* the reaction CH3C* → CH3* + C* on Co(0001): RPBE//rev-vdW-DF2 (remark: not checked against measurements) reaction energy with each species adsorbed separately 1.07 eV
* alpha-quartz SiO2, substitutional Zn on the Si site (Zn_Si), total spin moment of 0 μB in the 0 charge state and 1 μB in the -1 charge state: DD-r²SCAN (remark: a lower electronic state was found; one vibration describes it poorly; such values missed their lab check) Huang–Rhys factor S for relaxation in charge state 0 from the geometry of charge state -1 65, effective mode energy in charge state 0, one-dimensional 0/-1 configuration coordinate 52 meV, Huang–Rhys factor S for relaxation in charge state -1 from the geometry of charge state 0 300, effective mode energy in charge state -1, one-dimensional 0/-1 configuration coordinate 18 meV
* pair of neutral P and Br atoms in vacuum, lowest electronic state found, relative to the separated-atom limit: scalar-relativistic MP2 (remark: not checked against measurements) interaction energy at a separation of 1.6 Å 4.027 eV, interaction energy at a separation of 1.8 Å -0.788 eV, interaction energy at a separation of 2 Å -2.443 eV
* solid Ti(C15H28N3)(NMe2)3 (C15H28N3 has SMILES CN(C)C(=NC1CCCCC1)[N-]C1CCCCC1), molecular solid crystallizing in P21/c, primitive cell containing 4 formula units: rev-vdW-DF2 crystal density 1.172 g/cc, lattice constant along the unique axis 11.077 angstrom, frequency of the lowest optical mode at the Γ point 27 cm-1
* polar orthorhombic (Pca21) ZrO2 with Ca on 3.12% of the cation sites and compensating vacancies on 1.56% of the O sites, clamped to the polar phase's (111) plane at -3% biaxial strain, in its own lowest orientation, one quasi-random Zr31CaO63 cell: DFT (LDA) (remark: not checked against measurements) relative energy with respect to the ferroelectric Pca2_1 film -0.5 meV per formula unit
* gas-phase dissociative ionization e⁻ + WEtF5 → WEtF4⁺ + F + 2 e⁻: PBE0-D3(BJ)//ωB97X-D3(BJ) (remark: not checked against measurements) 0 K thermochemical threshold energy 12.33 eV
* zinc-blende GaP (#216), substitutional Zn on the Ga site (Zn_Ga), defect charge of -1: DFT (r2SCAN) radial distance R of the 4 nearest P atoms from Zn 2.35 angstrom, force constant k of the Zn–P stretch (4 nearest P atoms) 4.9 eV/Å²
* GaAs (#216), ordered substitutional alloy with Mg occupying 1/8 of the Ga sites, F-43m Ga7MgAs8 cell, zero net charge, [111] tensile loading, transverse and shear stresses relaxed: DFT (PBEsol) true tensile stress at 1% strain 0.87 GPa, true tensile stress at 2.5% strain 2.19 GPa, true tensile stress at 5% strain 4.37 GPa, true tensile stress at 7.5% strain 6.58 GPa, true tensile stress at 10% strain 8.61 GPa, true tensile stress at 12.5% strain 10.1 GPa